Computed values

Calculations on Gd3Se2F4 (I4/mmm, #139) with PBEsol yield a lowest optical-branch frequency at the BZ center (negative for an imaginary mode) of 42.22 1/cm. Calculations on Cu2Bi2O2SSe (P4mm, #99) with LDA yield a ΔH_f of -0.82 eV atom⁻¹. With r²SCAN, we obtain for Fe5Ni2 (C2/m) a calculated band gap E_g of 0.00 eV. Calculations on Bi2GaSbTe6 (P1, #1) with rVV10 yield a volume of 34.7 Å³ per atom.